Computed values

GGA-PBEsol run on Ti2TaAl9 (Fmmm), neutral Al vacancy (site 2 of 4), 36-atom cell finished: density of states within about 0.4 eV of the Fermi level = 0.463 states/eV per atom
GGA-PBEsol run on tetragonal CuMnZr2 (#123), (110)-oriented surface, 4.5 Å thick (remark: doubtful) finished: net magnetic moment = 0.12 μB per atom
GGA-PBEsol run on InGa4AsSb4 (Imm2) finished: formation energy = -0.13 eV per atom
PBEsol+DMFT run on tetragonal Pt3Rh2 (#139), (001)-oriented surface, 9.7 Å thick finished: largest lasting moment of a d shell in the paramagnet = 0.259 μB, largest instantaneous moment of a d shell = 1.312 μB, mass enhancement of the quasiparticles = 1.163
r2SCAN+rVV10+SOC run on monoclinic GaSc3N4 (#12), (010)-oriented surface, 4.7 Å thick (remark: doubtful: it includes the strain energy of another functional's geometry) finished: surface energy = 3.14 J/m²
MACE-MPA-0 (machine-learned potential) run on cubic ZnMn3C (#221), substitutional cadmium on the zinc site, 1 of 7 replaced finished: substitution energy = 0.70 eV
r²SCAN run on trigonal AlMo2WN4 (#156), neutral molybdenum vacancy (site 1 of 2), vs. pure elements, 32 atoms/cell finished: formation energy = 0.94 eV
r2SCAN-L run on tetragonal Nb4Ta3N7 (#139), substitutional bismuth on the niobium site (site 1 of 2), Bi doping level: 25% finished: density of states within about 0.4 eV of the Fermi level = 0.410 states/eV per atom
r²SCAN run on tiemannite (mercury(II) selenide), substitutional manganese on the mercury site, 1 of 16 replaced finished: substitution energy = -1.33 eV
HSE run on AgP2VS6, free-standing 2D crystal (remark: not the ground state) finished: calculated widest gap near the Fermi level = 1.696 eV, calculated gap between filled and empty levels = 1.696 eV, largest spin moment on one atom = 1.872 μB
r2SCAN+rVV10 run on rhombohedral Co3FeSc2 (#166), substitutional titanium on the scandium site, 1 of 8 replaced (remark: doubtful) finished: density of states within about 0.4 eV of the Fermi level = 0.714 states/eV per atom, spin polarisation near the Fermi level = -40.38 %, net spin moment of the cell = 19.49 μB, largest spin moment on one atom = 2.600 μB
SCAN run on L12 AgPt3 (#221), substitutional lead on the silver site, Pb doping level: 25% finished: density of states within about 0.4 eV of the Fermi level = 0.794 states/eV per atom